Computed values

HISS gives oxygen interstitial defect in a-In-Ga-O, In/Ga = 2/1 (at a site where it rests at charge 0 as a peroxide ion, with O bonded to Ga at 2.14 Å, In at 2.24 Å, In at 2.44 Å, and O bonded to Ga at 2.05 Å, In at 2.23 Å, In at 2.40 Å, In at 2.63 Å) (remark: a learned potential made the glass; not checked against measurements, and a related check on crystals missed; a single hole may be bound too weakly; one site in one model) an effective Hubbard correlation energy U of the defect of -0.75 eV.

DD-PBE0 gives interstitial O in amorphous Ga-Zn oxide (Ga:Zn = 1:2) (at a site where it rests at charge 0 as a peroxide ion, with O bonded to Zn at 1.97 Å, Ga at 2.21 Å, Zn at 2.24 Å, and O bonded to Zn at 1.93 Å, Zn at 2.00 Å) (remark: a learned potential made the glass; not checked against measurements, and a related check on crystals missed; a single hole may be bound too weakly; one site in one model; includes a lasting rearrangement of the glass) an effective Hubbard correlation energy U of the defect of -0.80 eV.

TASK predicts that a near-interface Si vacancy at SiO2 on Si(001) (model 3) (4.8 Å into the Si from interface 2, at a site bonded to 4 Si) (remark: one site in one model; a nearby site is lower; a lower state of another sort isn't counted; the defect moves or rebonds away from this site; not converged with the cell's size; the same calculation in HSE06 missed its lab check) has a spacing of the (q/q−1) and (q+1/q) charge transition levels, U_eff = ε(q/q−1) − ε(q+1/q), at q = 0 of 0.43 eV.

HISS gives a Si monovacancy in the vicinity of the Si0.75Ge0.25(001)/SiO2 interface with Si0.75Ge0.25 biaxially strained to the Si lattice parameter (2.0 Å into the Si0.75Ge0.25 from interface 2, at a site bonded to 4 Si) (remark: one site in one model; a nearby site is lower; a lower state of another sort isn't counted; the defect moves or rebonds away from this site; includes a wider rearrangement of the stack; the carrier is trapped on other atoms nearby; not converged with the cell's size; the same calculation in HSE06 missed its lab check) a spacing of the (q/q−1) and (q+1/q) charge transition levels, U_eff = ε(q/q−1) − ε(q+1/q), at q = +1 of -1.13 eV and a spacing of the (q/q−1) and (q+1/q) charge transition levels, U_eff = ε(q/q−1) − ε(q+1/q), at q = 0 of 2.79 eV.

HSE06 hybrid DFT gives near-interface Si_C in SiO2/4H-SiC (polar faces) (3.8 Å into the 4H-SiC from interface 1, the Si face, (0001), of 4H-SiC against SiO2, at a site bonded to 4 Si) (remark: one site in one model; this method missed its lab check) a spacing of the (q/q−1) and (q+1/q) charge transition levels, U_eff = ε(q/q−1) − ε(q+1/q), at q = +1 of 0.53 eV.

HSE06 hybrid DFT predicts that interstitial H near the interface of amorphous Al2O3 on amorphous InGaZnO4 (5.2 Å into the amorphous Al2O3 from interface 2, bonded to 1 O at charge +1, bonded to 1 Al at charge -1) (remark: one site in one model; this method missed its lab check) has a spacing of the (q/q−1) and (q+1/q) charge transition levels, U_eff = ε(q/q−1) − ε(q+1/q), at q = 0 of -3.65 eV.

HSE06 hybrid DFT predicts that oxygen vacancy (V_O) close to the interface between amorphous Al2O3 and amorphous SiO2 (2.6 Å into the amorphous Al2O3 from interface 1, at a site bonded to 3 Al) (remark: one site in one model; this method missed its lab check) has a spacing of the (q/q−1) and (q+1/q) charge transition levels, U_eff = ε(q/q−1) − ε(q+1/q), at q = 0 of 2.10 eV.

HSE06 hybrid DFT predicts that V_Si near the HfO2/Si(001) interface (3.1 Å into the Si from interface 1, the upper (001) face of Si against HfO2, at a site bonded to 4 Si) (remark: one site in one model; includes a wider rearrangement of the stack; the carrier is trapped on other atoms nearby; this method missed its lab check) has a spacing of the (q/q−1) and (q+1/q) charge transition levels, U_eff = ε(q/q−1) − ε(q+1/q), at q = 0 of 0.46 eV.

r2SCAN meta-GGA gives N on O's site in amorphous Ga-Zn oxide (Ga:Zn = 1:1) (at an O site originally bonded to Ga at 1.83 Å, Zn at 1.97 Å, Zn at 2.07 Å, Zn at 2.31 Å) (remark: a learned potential made the glass; not checked against measurements, and a related check on crystals missed; a single hole may be bound too weakly; one site in one model) an effective Hubbard correlation energy U of the defect of 0.57 eV.

r2SCAN meta-GGA predicts that an O vacancy near the interface of amorphous HfO2 on amorphous InGa3Zn2O8 (2.6 Å into the amorphous InGa3Zn2O8 from interface 2, at a site bonded to 1 Ga + 1 In + 1 Zn) (remark: one site in one model; not converged with the cell's size; a lower structure may be missing; the same calculation in HSE06 missed its lab check) has a spacing of the (q/q−1) and (q+1/q) charge transition levels, U_eff = ε(q/q−1) − ε(q+1/q), at q = +1 of -1.02 eV.

HISS predicts that self-trapped holes (peroxide, charge state +2) in amorphous In-Ga-O (In:Ga = 1:5) (on atoms within a few Å of an O site at the top of the valence band, originally bonded to Ga at 1.86 Å, In at 2.03 Å, In at 2.13 Å) (remark: a learned potential made the glass; not checked against measurements, and a related check on crystals missed; a single hole may be bound too weakly; one site in one model) has an effective Hubbard correlation energy U of the defect of -0.54 eV.

HSE06 hybrid DFT predicts that H interstitial near the amorphous HfO2/amorphous Al2O3 interface (4.6 Å into the amorphous Al2O3 from interface 2, bonded to 1 O at charge +1, bonded to 2 Al at charge -1) (remark: one site in one model; this method missed its lab check) has a spacing of the (q/q−1) and (q+1/q) charge transition levels, U_eff = ε(q/q−1) − ε(q+1/q), at q = 0 of -3.09 eV.

HSE06 hybrid DFT gives N on O's site in amorphous In-Ga-Zn oxide (In:Ga:Zn = 5:1:3) (at an O site originally bonded to Zn at 1.91 Å, Zn at 1.98 Å, In at 2.16 Å, In at 2.23 Å) (remark: a learned potential made the glass; not checked against measurements, and a related check on crystals missed; a single hole may be bound too weakly; one site in one model) an effective Hubbard correlation energy U of the defect of -0.65 eV.

r2SCAN meta-GGA predicts that the nitrogen-on-oxygen substitutional defect in amorphous indium-gallium-zinc oxide (In:Ga:Zn molar ratio of 5:1:6) (at an O site originally bonded to Zn at 1.99 Å, In at 2.05 Å, Zn at 2.12 Å, In at 2.31 Å) (remark: a learned potential made the glass; not checked against measurements, and a related check on crystals missed; a single hole may be bound too weakly; one site in one model; in a larger cell the conduction band may take its electrons; the holes would rather be in the valence band) has an effective Hubbard correlation energy U of the defect of 1.46 eV.

HISS gives a near-interface N vacancy in SiO2/Si3N4 (0.7 Å into the amorphous Si3N4 from interface 1, at a site bonded to 3 Si) (remark: one site in one model; the defect moves or rebonds away from this site; the same calculation in HSE06 missed its lab check) a spacing of the (q/q−1) and (q+1/q) charge transition levels, U_eff = ε(q/q−1) − ε(q+1/q), at q = 0 of -0.78 eV.

HSE06 (relaxed in HSE06) gives the nitrogen-on-oxygen substitutional defect in amorphous indium-gallium-zinc oxide (In:Ga:Zn molar ratio of 2:3:1) (at an O site originally bonded to Ga at 1.86 Å, Zn at 2.05 Å, In at 2.10 Å, In at 2.30 Å) (remark: a learned potential made the glass; not checked against measurements, and a related check on crystals missed; one site in one model) an effective Hubbard correlation energy U of the defect of -1.08 eV.

HSE06 (relaxed in HSE06) predicts that interstitial O2 in amorphous In-Zn-O (In:Zn = 5:1) (at a site beside a void where it rests at charge 0 as a triplet O2 molecule, with O bonded to In at 2.37 Å, In at 2.44 Å, and O bonded to no metal) (remark: a learned potential made the glass; not checked against measurements, and a related check on crystals missed; one site in one model; includes a lasting rearrangement of the glass) has an effective Hubbard correlation energy U of the defect of 0.62 eV.

HSE06 hybrid DFT gives H interstitial near the amorphous Al2O3/amorphous InGa3Zn2O8 interface (3.0 Å into the amorphous InGa3Zn2O8 from interface 2, bonded to 1 O at charge +1, bonded to 1 Ga + 1 In at charge -1) (remark: one site in one model; not converged with the cell's size; its depth differs with its charge; this method missed its lab check) a spacing of the (q/q−1) and (q+1/q) charge transition levels, U_eff = ε(q/q−1) − ε(q+1/q), at q = 0 of -6.39 eV.

r2SCAN meta-GGA predicts that oxygen vacancy (V_O) close to the interface between amorphous SiO2 and amorphous InGaZnO4 (1.5 Å into the amorphous SiO2 from interface 2, at a site bonded to 2 Si) (remark: one site in one model; includes a wider rearrangement of the stack; the carrier is trapped on other atoms nearby; a lower state of another sort isn't counted; not converged with the cell's size; the same calculation in HSE06 missed its lab check) has a spacing of the (q/q−1) and (q+1/q) charge transition levels, U_eff = ε(q/q−1) − ε(q+1/q), at q = +1 of -1.85 eV.

HSE06 hybrid DFT predicts that N on O's site in amorphous In-Ga-Zn oxide (In:Ga:Zn = 1:3:2) (at an O site originally bonded to Ga at 1.85 Å, In at 2.06 Å, In at 2.12 Å, Zn at 2.47 Å) (remark: a learned potential made the glass; not checked against measurements, and a related check on crystals missed; a single hole may be bound too weakly; one site in one model) has an effective Hubbard correlation energy U of the defect of 0.71 eV.

HISS predicts that (O2)_i in amorphous In–Ga–Zn–O (In:Ga:Zn = 1:3:6) (at a site beside a void where it rests at charge 0 as a triplet O2 molecule, with O bonded to no metal, and O bonded to no metal) (remark: a learned potential made the glass; not checked against measurements, and a related check on crystals missed; one site in one model) has an effective Hubbard correlation energy U of the defect of -0.36 eV.

r2SCAN meta-GGA predicts that an O vacancy near the interface of HfO2/SiO2 on Si(001) (0.1 Å into the amorphous HfO2 from interface 2, the first interface of SiO2 with HfO2, at a site bonded to 2 Hf + 1 Si) (remark: one site in one model; a nearby site is lower; a lower state of another sort isn't counted; the defect moves or rebonds away from this site; includes a wider rearrangement of the stack; not converged with the cell's size; a lower structure may be missing; the same calculation in HSE06 missed its lab check) has a spacing of the (q/q−1) and (q+1/q) charge transition levels, U_eff = ε(q/q−1) − ε(q+1/q), at q = +1 of -2.33 eV.

HSE06 hybrid DFT gives the nitrogen-on-oxygen substitutional defect in amorphous indium-gallium-zinc oxide (In:Ga:Zn molar ratio of 4:2:3) (at an O site originally bonded to Ga at 1.83 Å, Zn at 2.03 Å, In at 2.18 Å) (remark: a learned potential made the glass; not checked against measurements, and a related check on crystals missed; a single hole may be bound too weakly; one site in one model) an effective Hubbard correlation energy U of the defect of 0.30 eV.

HSE06 hybrid DFT gives substitutional N on the O site in amorphous In-Ga-O (In:Ga = 1:2) (mean over 3 sites with 1 In + 2 Ga around the replaced O) (remark: a learned potential made the glass; not checked against measurements, and a related check on crystals missed; a single hole may be bound too weakly) an effective Hubbard correlation energy U of the defect of 0.26 eV.